First-principles data

With vdW-DF2, we obtain for As substituting for S (site 4 of 4) in RbSbS2 [P-1] (1 in 16) (remark: doubtful: the result may have an error that comes from the set-up or the analysis) a highest spin moment of any atom of 0.273 μB.